MACE-MPA-0 (machine-learned potential) gives hexagonal Al₃LaMg₂ (space group P6/mmm) a shear modulus (Hill average) of 37.89 GPa, a Young's modulus (Hill average) of 93.00 GPa, an elastic constant C11 of 102.0 GPa, an elastic constant C12 of 29.93 GPa, an elastic constant C13 of 30.42 GPa and an elastic constant C33 of 128.5 GPa.